First-principles data

Within DFT-r2SCAN, Mg2IrPd (space group Fm-3m) is found to have a volume of 15.1 Å³/atom.